Calculated properties

When Si0.5Ge0.5 (alloy, amorphous) is measured, the optical gap is 1.43 eV (film, hydrogenated a-Si,Ge:H, about 50 at.% Ge, magnetron sputtered, Tauc plot). When orthorhombic SiGe (Ama2, orthorhombic) (+2% [010] uniaxial strain, lateral dimensions fixed) is calculated with HSE06@PBE, the theoretical band gap is 0.91 eV.
When monoclinic Hf2PtNiSi4 (Pm, monoclinic) is calculated with GGA-PBE, the theoretical band gap is 0.00 eV.